{"compound": "clean InN(10-10)", "system": "reaction C3H8(g) → CH(CH3)2* + H* (dissociative adsorption; CH(CH3)2 goes to the In atom and H to the N atom) at two top atoms that face each other across a trough (bare In and bare N), 1.61 nm² cell", "method": "r2SCAN+rVV10", "net charge of the reacting In atom from Bader analysis of the transition state [e]": 1.52, "net charge of the reacting N atom from Bader analysis of the transition state [e]": -1.44, "net charge of the reacting C atom from Bader analysis of the transition state [e]": -0.31, "net charge of the reacting H atom from Bader analysis of the transition state [e]": 0.35}